Calculated properties

r2SCAN+rVV10 predicts that tricarbonyl(trimethylenemethane)ruthenium adsorbed on a full inhibitor layer of (dimethylamino)trimethylsilane (bound by SiMe3(NMe2) → SiC5H14N* + ½ H2; 1.9 per nm²) on bare Ir(111) (1.59 nm² cell) (remark: it binds more strongly between the inhibitors) has a closest approach of the molecule's C to any inhibitor H atom of 2.53 Å, a vertical distance of the precursor's Ru above the undisturbed layer's highest heavy atom of 1.1 Å and a net QTAIM (Bader) charge of the adsorbed species of -0.02 e. r2SCAN+rVV10 predicts that Co(CO)3(NO) adsorbed on a full inhibitor layer of (dimethylamino)trimethylsilane (bound by SiMe3(NMe2) → SiC5H14N* + ½ H2; 1.9 per nm²) on bare Ru(0001) (1.57 nm² cell) (remark: it binds more strongly between the inhibitors) has a closest approach of the molecule's C to any inhibitor H atom of 2.74 Å, a vertical distance of the precursor's Co above the undisturbed layer's highest heavy atom of 2.3 Å and a net QTAIM (Bader) charge of the adsorbed species of -0.12 e. r2SCAN+rVV10 predicts that bis(ethylcyclopentadienyl)ruthenium adsorbed on a full inhibitor layer of aniline (bound by aniline → C6H6N* + ½ H2; 3.5 per nm²) on W(110) with a (2×1) overlayer of 0.5 ML O in threefold hollow sites (cell footprint 1.70 nm²) has a closest approach of the molecule's C to any inhibitor H atom of 2.64 Å, a vertical distance of the precursor's Ru above the undisturbed layer's highest heavy atom of 3.2 Å and a net QTAIM (Bader) charge of the adsorbed species of 0.00 e. r2SCAN+rVV10 predicts that Mo(CO)6 adsorbed on a full inhibitor layer of octylphosphonic acid (bound by OctPO3H2 + OH* → PC8H18O3* + H2O; 4.1 per nm²) on amorphous SiO2 surface bearing 4.1 OH groups per nm² (cell footprint 1.45 nm²) (remark: one patch of a glass that a learned potential made; the slab has a lower form) has a closest approach of the molecule's C to any inhibitor H atom of 2.58 Å, a vertical distance of the precursor's Mo above the undisturbed layer's highest heavy atom of 0.5 Å and a net QTAIM (Bader) charge of the adsorbed species of -0.03 e. r2SCAN+rVV10 gives tricarbonyl(trimethylenemethane)ruthenium adsorbed on a full inhibitor layer of acetic acid (bound by AcOH → C2H3O2* + ½ H2; 7.2 per nm²), less one molecule per cell, on clean Pt(111) (cell footprint 1.67 nm²) a closest approach of the molecule's C to any inhibitor H atom of 2.72 Å and a net QTAIM (Bader) charge of the adsorbed species of -0.01 e.